* HCOOH adsorbed on Mo(321) precovered with 1.2 PhEt per nm², 1.67 nm² cell, PhEt: ethylbenzene: optB88-vdW//rev-vdW-DF2 (remark: the same calculation in rev-vdW-DF2 missed its lab check on clean surfaces; the clean surface's cell may differ in width) weakening of adsorption relative to the clean surface (positive if weaker) -0.08 eV
* CH₃CHOH on the Ru(0001) surface at a hexafluoroacetylacetonate precoverage of 1.3 nm⁻², 1.59 nm² cell, hfac: hexafluoroacetylacetonate: RPBE//rev-vdW-DF2 (remark: the same calculation in rev-vdW-DF2 missed its lab check on clean surfaces; the clean surface's cell may differ in width) weakening of adsorption relative to the clean surface (positive if weaker) -0.08 eV
* NH3 adsorbed on Rh(211) precovered with 1.7 acac per nm², 1.78 nm² cell, acac: acetylacetonate: rev-vdW-DF2 (remark: this method missed its lab check on clean surfaces; the clean surface's cell may differ in width) weakening of adsorption relative to the clean surface (positive if weaker) -0.16 eV